crystal; theory; remark; 0 K thermochemical threshold energy [eV]
the gas-phase ion-pair formation e⁻ + GaCl2Br → GaCl2⁺ + Br⁻ + e⁻; PBE0-D3(BJ)//ωB97X-D3(BJ); not checked against measurements; 8.43
gas-phase dissociative electron attachment e⁻ + GeH2(tBu) → GeH2⁻ + tBu; r2SCAN-D4//ωB97X-D3(BJ); not checked against measurements; 0.47
H⁻ + Ru(O)H⁺ ion-pair channel of gas-phase Ru(O)H2 under electron impact; CCSD(T)//ωB97X-D3(BJ); "not checked against measurements; some of this molecule's thresholds have a large triples correction; a ground state's spin is unsure"; 11.08
electron ionization of gaseous Ti(NH2)2 with neutral loss of Ti(NH2) to leave NH2⁺ and 2 free electrons; r2SCAN-D4//ωB97X-D3(BJ); not checked against measurements; 15.05